Computed values

formula; symmetry; system; method; remark; result
Ag7Cu2 (100); P-1; 4.8 Å film; HISS; doubtful: a label or description may not fit the structure that was computed; average DOS within approximately ±0.2 eV of the Fermi level 0.254 states/eV per atom
YScAgCu (110); P4mm; 4.8 Å film; r²SCAN+SOC; -; average DOS within approximately ±0.2 eV of the Fermi level 1.008 states/eV per atom
La2AgCu (110); Pmc2_1; 11.0 Å film; WC; -; average DOS within approximately ±0.2 eV of the Fermi level 1.111 states/eV per atom
Pd3Au3Ga2 (10-10); P-62m; 12.2 Å film; GGA-PBEsol; -; average DOS within approximately ±0.2 eV of the Fermi level 0.416 states/eV per atom
ordered Hf1.5Zr0.5CSn (11-20); P3m1; 8.3 Å film; r²SCAN+D3(BJ)-ATM; -; average DOS within approximately ±0.2 eV of the Fermi level 0.479 states/eV per atom
Sc2SnN; P6_3/mmc; -; GGA-PBEsol; -; "average DOS within approximately ±0.2 eV of the Fermi level 0.306 states/eV per atom; Hill shear modulus 80.29 GPa; VRH-averaged elastic modulus E 196.1 GPa; single-crystal elastic constant C11 231.0 GPa; single-crystal elastic constant C12 68.75 GPa; single-crystal elastic constant C13 56.53 GPa"
FePtNi2; I4/mmm; (100) surface, 5.5 Å film; GGA-PBEsol; -; "average DOS within approximately ±0.2 eV of the Fermi level 1.129 states/eV per atom; spin polarization P close to the Fermi level -59.05 %; largest local magnetic moment (spin contribution) 3.138 μB"
Zr3Fe2Au; -; (101) surface slab, about 9 Å thick (on the ordered crystal's own axes), with Mn for the outermost Fe; r²SCAN; -; "average DOS within approximately ±0.2 eV of the Fermi level 0.810 states/eV per atom; spin polarization P close to the Fermi level 14.62 %; largest local magnetic moment (spin contribution) 4.225 μB"
Y2PtAl (110); P4/mmm; 7.5 Å film; r²SCAN+D3(BJ)+SOC; -; average DOS within approximately ±0.2 eV of the Fermi level 0.742 states/eV per atom
AgAuCuSn; P21/m; (100) surface, 10.2 Å film; HSE06; doubtful; average DOS within approximately ±0.2 eV of the Fermi level 0.333 states/eV per atom
SrPdCuGe2; I-4m2; -; GGA-PBEsol; -; "average DOS within approximately ±0.2 eV of the Fermi level 0.477 states/eV per atom; Hill shear modulus 34.75 GPa; VRH-averaged elastic modulus E 91.81 GPa; single-crystal elastic constant C11 144.8 GPa; single-crystal elastic constant C12 40.49 GPa; single-crystal elastic constant C13 68.80 GPa"
BaIr (11-20); P6_3/mmc; 10.5 Å film; r²SCAN; doubtful; average DOS within approximately ±0.2 eV of the Fermi level 0.530 states/eV per atom
MgAuAg3 (110); Cmcm; 7.9 Å film; r²SCAN; -; average DOS within approximately ±0.2 eV of the Fermi level 0.292 states/eV per atom
Y6MnSn2; -; (10-10) film, about 14 Å thick (on the ordered crystal's own axes), with Pb for the outermost Sn; HSE12; -; "average DOS within approximately ±0.2 eV of the Fermi level 0.347 states/eV per atom; spin polarization P close to the Fermi level 38.49 %; largest local magnetic moment (spin contribution) 4.183 μB"
Pd3Ag2Sn (010); Cmmm; 18.4 Å film; HSE06; -; average DOS within approximately ±0.2 eV of the Fermi level 0.199 states/eV per atom
Zr2Co2Au; P4/mbm; -; LDA; -; average DOS within approximately ±0.2 eV of the Fermi level 0.949 states/eV per atom